Computed values

* Si: the Si(001) surface with 2 C and 1 O added, structure 813bdd: PBEsol energy from the start -0.51 eV